DFT results

When IrSb3 (Im-3, #204) is calculated with hybrid DFT (HSE06), the computed direct band gap is 0.68 eV.

When SnSr2B6S12 (Cc, #9) is calculated with hybrid DFT (HSE06), the computed direct band gap is 2.71 eV and the computed band gap including spin-orbit coupling is 2.70 eV.

When AcLaCs2O4 (P-3m1, #164) is calculated with hybrid DFT (HSE06), the computed direct band gap is 4.08 eV, the D_calc is 6.59 g/cm3 and the E_compound − E_competing phases is 7 meV atom⁻¹.

When MgCs3I5 (I4/mcm, #140) is calculated with r²SCAN+rVV10, the computed direct band gap is 4.21 eV.